Computed values

1. clean W(110), MoOF4 adsorbed on a full inhibitor layer of acetic acid (bound by AcOH → C2H3O2* + ½ H2; 7.4 per nm²), less one molecule per cell,, surface cell area 1.48 nm²: optB88-vdW//r²SCAN+rVV10 (remark: not checked against measurements; the inhibitors move aside, over an unknown barrier) molecular adsorption energy (negative if bound) -1.24 eV